DFT results

Crystal & System & Functional & Remark & Result \\
\hline
free-standing ZrO2 slab (parent phase: polar orthorhombic Pca21, orientation: (001), cation layers: 3) & polar axis c, 1×2 cell, with 1 × (O²⁻ added on the positive face and O²⁻ taken off on the negative face) per 53 Å² cell & HSE06 on r2SCAN+rVV10 geometries & not checked against measurements; the bare film is only metastable; it may have no barrier to the lower form; only metastable & energy change from the bare film (per pair of charges put on the faces, negative if favorable) -2.087 eV; change in ionisation energy from the bare film (from the bulk band edge, mean of both faces) 0.60 eV \\
free-standing HfO2 slab (parent phase: polar orthorhombic Pca21, orientation: (011), cation layers: 6) & polar axis c, with 1 × (F⁻ added on the positive face and O replaced by F on the negative face) per 37 Å² cell & PBEsol on r2SCAN+rVV10 geometries & not checked against measurements; the bare film is only metastable & energy change from the bare film (per pair of charges put on the faces, taking up HF and giving off H2O, negative if favorable) -4.087 eV \\
slab model of the antipolar orthorhombic Pbca Hf0.5Zr0.5O2 (100) surface (free-standing, 6 cation layers) & indexed on a 10.0 × 5.2 × 5.1 Å cell, Hf and Zr in alternate planes, with 1 NH3 taken up on each face per 27 Å² cell & r2SCAN+rVV10 & not checked against measurements; the bare film is only metastable & energy change from the bare film (per NH3 taken up, negative if favorable) -1.669 eV \\